BaSrSi in F-43m, no. 216
functional: DFT-PBEsol
Voigt–Reuss–Hill shear modulus: 12.34 GPa
polycrystalline Young's modulus (Hill): 31.92 GPa
elastic constant C11: 53.22 GPa
elastic constant C12: 12.03 GPa
elastic constant C44: 8.64 GPa
VRH Poisson's ratio: 0.293

Au4S4IBr3 in P1
functional: HSE06+D3(BJ)
Voigt–Reuss–Hill shear modulus: 16.43 GPa
polycrystalline Young's modulus (Hill): 41.47 GPa
largest normal-mode wavenumber at the simulation cell's Brillouin-zone center: 470.4 1/cm
mixing enthalpy with respect to P-1 AuSBr and P-1 AuSI: 0.491 meV atom⁻¹
VRH Poisson's ratio: 0.262
aggregate compressional wave velocity V_P: 2.667 km/s

K3AuI2 in I4/mmm, no. 139
functional: DFT-PBEsol
Voigt–Reuss–Hill shear modulus: 5.85 GPa
polycrystalline Young's modulus (Hill): 15.13 GPa
elastic constant C11: 19.87 GPa
elastic constant C12: 13.61 GPa
elastic constant C13: 3.23 GPa

RbK3Se2 in P-4m2, no. 115
functional: PET-OMAD-S (machine-learned potential)
Voigt–Reuss–Hill shear modulus: 6.62 GPa
polycrystalline Young's modulus (Hill): 17.56 GPa
elastic constant C11: 25.43 GPa
elastic constant C12: 13.40 GPa
elastic constant C13: 11.71 GPa
elastic constant C33: 27.37 GPa

Al2PSb in R-3m
functional: PET-OMAD-S (machine-learned potential)
Voigt–Reuss–Hill shear modulus: 34.75 GPa
polycrystalline Young's modulus (Hill): 91.01 GPa
VRH Poisson's ratio: 0.309
aggregate compressional wave velocity V_P: 5.302 km/s
speed of sound (shear waves, polycrystal): 2.785 km/s
elastic-constant Debye temperature T_D: 346.6 K

NaLa2FeO6 in R-3, no. 148
functional: MACE-MPA-0 (machine-learned potential)
Voigt–Reuss–Hill shear modulus: 25.27 GPa
polycrystalline Young's modulus (Hill): 69.29 GPa
elastic constant C11: 135.2 GPa
elastic constant C12: 61.67 GPa
elastic constant C13: 57.94 GPa
elastic constant C33: 185.0 GPa

LiAgAl2Te4 in I-42m, no. 121
functional: DFT-PBEsol
Voigt–Reuss–Hill shear modulus: 14.62 GPa
polycrystalline Young's modulus (Hill): 39.04 GPa
elastic constant C11: 52.38 GPa
elastic constant C12: 36.78 GPa
elastic constant C13: 31.01 GPa
elastic constant C33: 53.43 GPa

Hf2SnBiSb2 in Cm
functional: MACE-MPA-0 (machine-learned potential)
Voigt–Reuss–Hill shear modulus: 40.14 GPa
polycrystalline Young's modulus (Hill): 105.0 GPa
largest normal-mode wavenumber at the simulation cell's Brillouin-zone center: 184.6 1/cm
mixing enthalpy with respect to P-4m2 Hf2SnSb3 and P-4m2 Hf2SnBi3: 19.32 meV atom⁻¹
VRH Poisson's ratio: 0.308
aggregate compressional wave velocity V_P: 3.708 km/s

Ga3Al2N3As2 in R3m
functional: PET-OMAD-S (machine-learned potential)
Voigt–Reuss–Hill shear modulus: 44.00 GPa
polycrystalline Young's modulus (Hill): 116.3 GPa
elastic constant C11: 157.8 GPa
elastic constant C12: 86.17 GPa
elastic constant C13: 64.48 GPa
elastic constant C33: 239.1 GPa

Ga2AlN2P in Imm2, no. 44
functional: DFT-PBEsol
Voigt–Reuss–Hill shear modulus: 78.66 GPa
polycrystalline Young's modulus (Hill): 198.8 GPa
VRH Poisson's ratio: 0.264
calculated Vickers hardness (empirical relation): 11.88 GPa
aggregate compressional wave velocity V_P: 7.333 km/s
speed of sound (shear waves, polycrystal): 4.153 km/s

Nb6PdRh in Pm-3, no. 200
functional: PET-OMAD-S (machine-learned potential)
Voigt–Reuss–Hill shear modulus: 71.66 GPa
polycrystalline Young's modulus (Hill): 189.8 GPa
largest normal-mode wavenumber at the simulation cell's Brillouin-zone center: 251.3 1/cm
mixing enthalpy with respect to Pm-3n Nb3Rh and Pm-3n Nb3Pd: 1.511 meV atom⁻¹
VRH Poisson's ratio: 0.325
aggregate compressional wave velocity V_P: 5.397 km/s

RbK2NaI4 in P2/m, no. 10
functional: PET-MAD-S 1.6 (machine-learned potential)
Voigt–Reuss–Hill shear modulus: 7.28 GPa
polycrystalline Young's modulus (Hill): 18.36 GPa
VRH Poisson's ratio: 0.261
aggregate compressional wave velocity V_P: 2.594 km/s
speed of sound (shear waves, polycrystal): 1.474 km/s
elastic-constant Debye temperature T_D: 139.2 K

Hf2Rh2AsP in P-4m2, no. 115
functional: SevenNet-0 (machine-learned potential)
Voigt–Reuss–Hill shear modulus: 13.28 GPa
polycrystalline Young's modulus (Hill): 38.74 GPa
elastic constant C11: 173.9 GPa
elastic constant C12: 138.4 GPa
elastic constant C13: 146.4 GPa
elastic constant C33: 184.1 GPa

In5PSb4 in R3m, no. 160
functional: PET-OMAD-S (machine-learned potential)
Voigt–Reuss–Hill shear modulus: 20.50 GPa
polycrystalline Young's modulus (Hill): 53.22 GPa
elastic constant C11: 74.43 GPa
elastic constant C12: 28.67 GPa
elastic constant C13: 26.96 GPa
elastic constant C33: 81.85 GPa

Cu6MgAl in Fm-3m
functional: EAM (force field)
Voigt–Reuss–Hill shear modulus: 21.49 GPa
polycrystalline Young's modulus (Hill): 60.45 GPa
elastic constant C11: 117.7 GPa
elastic constant C12: 102.1 GPa
elastic constant C44: 41.13 GPa
VRH Poisson's ratio: 0.406

Na2SrSnCl6 in R3, no. 146
functional: PET-OMAD-S (machine-learned potential)
Voigt–Reuss–Hill shear modulus: 7.55 GPa
polycrystalline Young's modulus (Hill): 20.34 GPa
elastic constant C11: 33.61 GPa
elastic constant C12: 19.43 GPa
elastic constant C13: 17.73 GPa
elastic constant C33: 25.38 GPa

Hf4O2AsTe in P-6m2, no. 187
functional: SevenNet-l3i5 (machine-learned potential)
remark: doubtful: it relaxed to a cell whose proportions differ from the given one's by over 8%
Voigt–Reuss–Hill shear modulus: 40.58 GPa
polycrystalline Young's modulus (Hill): 111.9 GPa
elastic constant C11: 291.3 GPa
elastic constant C12: 190.9 GPa
elastic constant C13: 129.3 GPa
elastic constant C33: 129.9 GPa

strontium cyanamide in C2/m, no. 12
functional: PET-OMAD-S (machine-learned potential)
Voigt–Reuss–Hill shear modulus: 14.16 GPa
polycrystalline Young's modulus (Hill): 39.37 GPa
largest normal-mode wavenumber at the simulation cell's Brillouin-zone center: 2011 1/cm
VRH Poisson's ratio: 0.391
aggregate compressional wave velocity V_P: 5.006 km/s
speed of sound (shear waves, polycrystal): 2.121 km/s

Cd2Hg2SeS2Te in Pm, no. 6
functional: DFT-PBEsol
Voigt–Reuss–Hill shear modulus: 14.15 GPa
polycrystalline Young's modulus (Hill): 38.93 GPa
largest normal-mode wavenumber at the simulation cell's Brillouin-zone center: 262.2 1/cm
mixing enthalpy with respect to Pm Cd2Hg2Se3Te and Pm Cd2Hg2S3Te: 0.217 meV atom⁻¹
VRH Poisson's ratio: 0.375
aggregate compressional wave velocity V_P: 3.268 km/s

InGa5Sb5As in P3m1, no. 156
functional: DFT-PBEsol
Voigt–Reuss–Hill shear modulus: 28.25 GPa
polycrystalline Young's modulus (Hill): 71.52 GPa
elastic constant C11: 91.42 GPa
elastic constant C12: 32.63 GPa
elastic constant C13: 26.97 GPa
elastic constant C33: 102.5 GPa

Ba4LiZn3Ge4 in I-42m
functional: PET-OMat-S (machine-learned potential)
Voigt–Reuss–Hill shear modulus: 19.92 GPa
polycrystalline Young's modulus (Hill): 49.01 GPa
elastic constant C11: 71.04 GPa
elastic constant C12: 12.10 GPa
elastic constant C13: 16.91 GPa
elastic constant C33: 43.51 GPa

LaHfCu2 in P4/mmm, no. 123
functional: PET-OMat-S (machine-learned potential)
Voigt–Reuss–Hill shear modulus: 26.08 GPa
polycrystalline Young's modulus (Hill): 70.31 GPa
elastic constant C11: 99.20 GPa
elastic constant C12: 64.88 GPa
elastic constant C13: 61.81 GPa
elastic constant C33: 120.7 GPa

In4Al2PAs5 in P3m1, no. 156
functional: PET-OMAD-S (machine-learned potential)
Voigt–Reuss–Hill shear modulus: 27.91 GPa
polycrystalline Young's modulus (Hill): 72.48 GPa
elastic constant C11: 98.76 GPa
elastic constant C12: 45.78 GPa
elastic constant C13: 33.01 GPa
elastic constant C33: 118.7 GPa

Ti3NbNi2 in Fmm2
functional: PET-OMat-S (machine-learned potential)
Voigt–Reuss–Hill shear modulus: 34.31 GPa
polycrystalline Young's modulus (Hill): 95.28 GPa
VRH Poisson's ratio: 0.389
aggregate compressional wave velocity V_P: 5.367 km/s
speed of sound (shear waves, polycrystal): 2.291 km/s
elastic-constant Debye temperature T_D: 312.7 K

YScPd2Ga2 in P-3m1, no. 164
functional: PET-OMAD-S (machine-learned potential)
Voigt–Reuss–Hill shear modulus: 33.78 GPa
polycrystalline Young's modulus (Hill): 90.90 GPa
elastic constant C11: 190.3 GPa
elastic constant C12: 108.5 GPa
elastic constant C13: 63.12 GPa
elastic constant C33: 102.5 GPa

TaNb4N5 in Amm2, no. 38
functional: MACE-MPA-0 (machine-learned potential)
Voigt–Reuss–Hill shear modulus: 175.4 GPa
polycrystalline Young's modulus (Hill): 460.1 GPa
VRH Poisson's ratio: 0.311
aggregate compressional wave velocity V_P: 8.224 km/s
speed of sound (shear waves, polycrystal): 4.304 km/s
elastic-constant Debye temperature T_D: 646.2 K

LaFeCoP2 in I-4m2
functional: MACE-MPA-0 (machine-learned potential)
Voigt–Reuss–Hill shear modulus: 50.33 GPa
polycrystalline Young's modulus (Hill): 133.4 GPa
elastic constant C11: 253.3 GPa
elastic constant C12: 85.27 GPa
elastic constant C13: 107.3 GPa
elastic constant C33: 121.2 GPa

ScGa4N5 in I4/m
functional: GFN1-xTB (tight binding)
Voigt–Reuss–Hill shear modulus: 81.06 GPa
polycrystalline Young's modulus (Hill): 193.4 GPa
elastic constant C11: 221.3 GPa
elastic constant C12: 51.03 GPa
elastic constant C13: 46.89 GPa
elastic constant C33: 212.4 GPa

Tl2NiBr5 in I4mm
functional: SevenNet-l3i5 (machine-learned potential)
remark: doubtful: it relaxed to a cell whose proportions differ from the given one's by over 8%
Voigt–Reuss–Hill shear modulus: 4.02 GPa
polycrystalline Young's modulus (Hill): 10.92 GPa
elastic constant C11: 19.77 GPa
elastic constant C12: 9.38 GPa
elastic constant C13: 10.23 GPa
elastic constant C33: 16.53 GPa

MnAlSn in I4mm, no. 107
functional: BEEF-vdW
Voigt–Reuss–Hill shear modulus: 82.70 GPa
polycrystalline Young's modulus (Hill): 202.1 GPa
elastic constant C11: 215.5 GPa
elastic constant C12: 72.71 GPa
elastic constant C13: 85.64 GPa

cristobalite-like boron phosphate, at 4 GPa
functional: PET-OMAD-S (machine-learned potential)
Voigt–Reuss–Hill shear modulus: 62.66 GPa
polycrystalline Young's modulus (Hill): 144.4 GPa
elastic constant C11: 154.4 GPa
elastic constant C12: -26.46 GPa
elastic constant C13: 59.91 GPa
elastic constant C33: 176.6 GPa

InGaSb2 in Cm, no. 8
functional: PET-OMat-S+D3(BJ) (machine-learned potential)
Voigt–Reuss–Hill shear modulus: 21.98 GPa
polycrystalline Young's modulus (Hill): 56.56 GPa
largest normal-mode wavenumber at the simulation cell's Brillouin-zone center: 211.6 1/cm
VRH Poisson's ratio: 0.287
calculated Vickers hardness (empirical relation): 3.319 GPa
aggregate compressional wave velocity V_P: 3.629 km/s